Simulation summary

At the PBE+D3(BJ) level, Cs2CdCl3F (I4mm) (remark: doubtful: the cell and its end members may not have kept one structure) shows an excess enthalpy over a mechanical mixture of I4/mmm Cs2CdCl4 and I4/mmm Cs2CdF4 of 59.08 meV atom⁻¹.